First-principles data

Q: What does LAK on r²SCAN geometries give for an O atom (bonded to 3 Ga; 3.02 Å from the defect) at interstitial H (charge -1; as a hydroxyl; nearest metals In at 2.5 Å, In at 2.7 Å, Ga at 2.9 Å, In at 3.0 Å and Ga at 3.0 Å) in amorphous InGaZnO4 of low density (5.53 g/cm³) (remark: such values missed their lab check; a learned potential made the glass; it may ionize in a larger cell; metals trap two of the electrons, and in HSE06 such forms are almost never as stable as charge +1)?
A: The quadrupole coupling C_Q of ¹⁷O is 4.63 MHz.